r2SCAN with HSE06 band edges run on Ba3P6O6N8 (space group P-3), barium vacancy, site 1a at 0 0 0, in equilibrium with the phases into which the crystal would decompose (remark: further charges may be stable) finished: energy of formation for net charge -1 with the electron chemical potential at the VBM = 6.59 eV, energy of formation for net charge -2 with the electron chemical potential at the VBM = 7.56 eV